Computed values

1. Cs2CeIn2As4 in C2/m, monoclinic: HSE06 calculated Eg^dir 1.30 eV, calculated energy gap including spin-orbit interaction 1.11 eV
2. C13H15NO4 in P-1, triclinic: HSE06 calculated Eg^dir 3.89 eV, calculated energy gap including spin-orbit interaction 3.81 eV
3. Cd3Tl2Sb3 in C2/m, monoclinic: HSE06 calculated Eg^dir 0.60 eV, calculated energy gap including spin-orbit interaction 0.17 eV, calculated direct band gap with SOC 0.43 eV
4. Li2CeMoF8 in P-1, triclinic: HSE06 calculated Eg^dir 4.49 eV
5. Ac2MnO2Se2 in P-4m2, tetragonal: r²SCAN calculated Eg^dir 2.42 eV, calculated energy gap including spin-orbit interaction 2.32 eV
6. TlMnSbCl6 in P312: HSE06 calculated Eg^dir 3.92 eV, calculated energy gap including spin-orbit interaction 3.56 eV
7. MgZrN2 in Pnma: HSE06 calculated Eg^dir 2.49 eV, calculated energy gap including spin-orbit interaction 2.42 eV
8. C17H17ClIN3O in Cc, monoclinic: HSE06 calculated Eg^dir 3.63 eV, calculated energy gap including spin-orbit interaction 3.35 eV, calculated direct band gap with SOC 3.37 eV
9. Rb2AgCrCl6 in P-3m1, trigonal: HSE06 calculated Eg^dir 3.13 eV
10. Gd2TeO6 in P212121, orthorhombic: HSE06 calculated Eg^dir 5.15 eV, calculated energy gap including spin-orbit interaction 5.10 eV
11. C28H26N4O6 in P-1, triclinic: HSE06 calculated Eg^dir 3.74 eV, calculated energy gap including spin-orbit interaction 3.31 eV
12. CsTlAg2I4 in I222: HSE06 calculated Eg^dir 3.44 eV, calculated energy gap including spin-orbit interaction 3.04 eV, calculated direct band gap with SOC 3.10 eV